N2O on an amorphous SiO2 film surface with [OH] = 4.1 nm⁻², coverage 0.69 per nm², intact
functional: r2SCAN+rVV10
remark: one small patch, and a learned potential made the glass; the surface is metastable, as it has a lower form
net Bader charge of the adsorbate: 0.01 e
E_vac(after adsorption) − E_vac(before adsorption): 0.00 eV